Calculated properties

| Crystal | Case | Functional | Remark | Result |
|---|---|---|---|---|
| Mo(110), with half a layer of O in threefold hollows (2×1) | O atom (in C4H10O3P; bonded to P, and to Mo of the surface; accepting an H bond from O) of reacted BuPO3H2 (split into C4H10O3P (on Mo) and H (on O)), coverage 0.55 per nm² | RPBE ΔSCF on r2SCAN+rVV10 geometries | its lab check passed, but had no case like this; other products may be lower | core-level O 1s binding energy (from the Fermi level, calibrated to one measured line) 531.48 eV |
| amorphous Si3N4 surface terminated with 4.3 NH2 and 4.3 NH per nm² | etch step (*N)2(*NH)Si(NH2) + HF(g) + H2O(g) → (*N)2SiF(NH2)···*NH2 + H2O(g) (HF adding across the Si-N back bond (to *NH), with H2O as the proton's relay), at the Si initially bonded to N at 1.71, 1.71, 1.81 and 1.85 Å, 1.16 nm² cell | RPBE//r2SCAN+rVV10 | not checked against measurements; its edge-sharing tetrahedra may be unusually reactive; one patch of a glass that a learned potential made; one site of one small amorphous model; other bonds change too; the surface is metastable, as it has a lower form | reaction energy (from the separated reactants to the separated products) -2.54 eV |
| bilayer of GaSe-type GaInS2 (S-Ga-In-S from the bottom) on ZrS2 in AbC BaaB stacking | site order bottom to top, uppercase = anion, coherently strained layers | optB86b-vdW | not checked against measurements | valence band maximum relative to the vacuum above -6.687 eV; conduction band minimum relative to the vacuum above -5.834 eV |
| a Si vacancy near the interface of Si4O5N2 on Si(001) | 3.4 Å into the Si from interface 1, at a site bonded to 4 Si | HSE | one site in one model; a broken-symmetry spin state | net spin moment (charge state 0) 0.00 μB; shortest distance across the vacancy, Si-Si (charge state 0) 2.79 Å; largest Hirshfeld spin of one atom, on Si (charge state 0) 0.49 μB |